First-principles data

AlGeMn6 (112) surface [P4/mmm]
functional: r²SCAN
surface energy γ: 1.55 J/m^2

Be4P2S (102) surface [I-4m2]
functional: r²SCAN+rVV10
remark: may be polar
surface energy γ: 1.04 J/m^2

MoN2Zr (012) surface [Pnma]
functional: r²SCAN
surface energy γ: 2.17 J/m^2

CaCuGeLiSe4 (101) surface [I-4]
functional: r²SCAN
remark: may be polar
surface energy γ: 0.74 J/m^2

BNa3O8P2 (001) surface [C2/c], another cut
functional: r²SCAN
remark: may be polar
surface energy γ: 0.99 J/m^2

MnFe2 [Cmcm], (001) surface
functional: r²SCAN
surface energy γ: 2.13 J/m^2

CMgN2 (100) surface [Pnma]
functional: r²SCAN+rVV10
surface energy γ: 0.74 J/m^2

Tl6IrO12 [R-3], (10-11) surface
functional: r²SCAN
surface energy γ: 0.72 J/m^2

AgNi3Pd5 (001) surface [I4mm]
functional: GGA-PBEsol
surface energy γ: 1.47 J/m^2

Nb4V12BeB9 [P4/mcc], (001) surface
functional: r²SCAN
surface energy γ: 3.02 J/m^2

BiInO3 (121) surface [Pnma]
functional: r²SCAN
remark: perhaps lowered by a distortion
surface energy γ: 0.92 J/m^2

C23F12K2NPSi (010) surface [P1], another cut
functional: r²SCAN+rVV10
surface energy γ: 0.27 J/m^2

AlFeIr2 (110) surface [Fm-3m]
functional: r²SCAN
surface energy γ: 2.24 J/m^2

bobierrite (Mg3(PO4)2·8H2O), (010) slab, another cut
functional: r²SCAN+rVV10
surface energy γ: 0.31 J/m^2

Mn2Co4GeAs [P4/mmm], (113) surface
functional: r²SCAN
surface energy γ: 1.96 J/m^2

S6TaV (021) surface [P-1]
functional: r²SCAN
remark: perhaps lowered by a distortion
surface energy γ: 0.08 J/m^2

B3LiO5 (101) surface [P2_1]
functional: r²SCAN
surface energy γ: 0.36 J/m^2

As2Te3 (10-13) surface [P3_1]
functional: r²SCAN+rVV10
surface energy γ: 0.32 J/m^2

CrFFe2Ni3O7 (121) surface [Imma]
functional: r²SCAN+U
surface energy γ: 1.49 J/m^2

InSnV6 (001) surface [Pmma]
functional: r²SCAN
surface energy γ: 1.61 J/m^2

K3Nb4O24Sr5V4 (11-1) surface [C2]
functional: r²SCAN
remark: may be polar
surface energy γ: 1.00 J/m^2

La4Li6NaO24V8 (110) surface [Pmm2]
functional: r²SCAN
surface energy γ: 1.19 J/m^2

N2TiV (10-17) surface [R-3m]
functional: r²SCAN
surface energy γ: 2.20 J/m^2

F6PdTi (311) surface [Fm-3m]
functional: r²SCAN
remark: may be polar
surface energy γ: 0.62 J/m^2

As2Se2Te (01-18) surface [R3m]
functional: r²SCAN+D4
surface energy γ: 0.28 J/m^2

chalcopyrite As2CdSn (110) surface [I-42d]
functional: r²SCAN+rVV10
surface energy γ: 0.68 J/m^2

Mg2O4Si (001) surface [Pmma]
functional: r²SCAN
surface energy γ: 0.99 J/m^2

Cr5Si3 (0001) surface [P6_3/mcm]
functional: GGA-PBEsol
surface energy γ: 2.50 J/m^2

Co3Ni (001) surface [I4/mmm]
functional: r²SCAN
surface energy γ: 2.53 J/m^2

L21 CrFe2Ga (110) surface
functional: GGA-PBEsol
surface energy γ: 2.35 J/m^2

AlMn2Ru2 (105) surface [I4/mmm]
functional: r²SCAN
surface energy γ: 2.22 J/m^2

B2Ca3O6 (01-12) surface [R-3c]
functional: r²SCAN
surface energy γ: 0.85 J/m^2